pristine Mo(110) compared to a-SiO2 with a surface OH density of 4.1 per nm², initial uptake of MoCl5 after the inhibitor pinacolborane (100 Pa; a layer with a one-molecule gap in each cell wherever it stays), precursor pressure at the surface 10 Pa
functional: transition-state theory on r2SCAN+rVV10 (no better than guessing on published processes)
remark: this method missed its lab check on sticking probabilities; first steps on ideal surfaces, not a film's selectivity; one patch of a glass that a learned potential made; the slab has a lower form; this approach missed its lab check on selectivity; uptake on Mo(110) is rough; uptake on SiO2 is rough
log10 of the uptake rate on Mo(110) over that on SiO2 (250 °C): 1.0
log10 of the uptake rate on Mo(110) over that on SiO2 (400 °C): 1.8